When TaWAl (P6̄m2) is calculated with MACE-MPA-0 (machine-learned potential), the minimum optical phonon frequency ω_min at the Γ point (imaginary modes negative) is -121.8 1/cm.